Simulation summary

Q: What does non-SCC DFTB (tight binding) give for 2H-SiC (P63mc) (started as wurtzite)?
A: The ΔE relative to P63mc is 10.78 meV per atom.

Task: estimate the LDA result for ScAgNiGa (P-6m2) (remark: doubtful: it includes the strain energy of another functional's geometry).
Answer: ΔE relative to P63mc 5.95 meV per atom

Task: estimate the CAM-B3LYP result for zinc-blende ZnS (F-43m) (remark: doubtful: it includes the strain energy of another functional's geometry).
Answer: ΔE relative to P63mc 3.52 meV per atom

Q: What does LDA give for wurtzite MgS (P63mc) (started as wurtzite) (remark: doubtful: it includes the strain energy of another functional's geometry)?
A: The ΔE relative to P63mc is -7.87 meV per atom.

Task: estimate the HSE06+D3(BJ) result for Te2Se (P63mc) (relaxed from Cmc2_1) (remark: doubtful: it includes the strain energy of another functional's geometry).
Answer: ΔE relative to P63mc -0.04 meV per atom